formula & space group & system & functional & remark & highest zone-center phonon frequency [cm⁻¹] \\
\hline
intermetallic AuZn5 & P-62m & -1.5% biaxial strain in the (0001) plane, other dimensions held & r2SCAN & without LO-TO splitting & 214 \\